Calculated properties

## Ag₃Ga₄ [I4/mmm, no. 139]
PET-OMAD-S (machine-learned potential) results
E_f: 0.01 eV per atom

## HfZrO4 [P-4m2]
revTPSS results
remark: doubtful: it includes the strain energy of another functional's geometry
E_f: -3.49 eV per atom

## SiTeI2 [C2/m]
DFT (LDA) results
remark: doubtful: it includes the strain energy of another functional's geometry
E_f: -0.16 eV per atom

## orthorhombic Co₂Si
DFT (PBE) results
remark: doubtful: it includes the strain energy of another functional's geometry
E_f: -0.36 eV per atom
measured: formation enthalpy = -115 kJ/mol (298 K)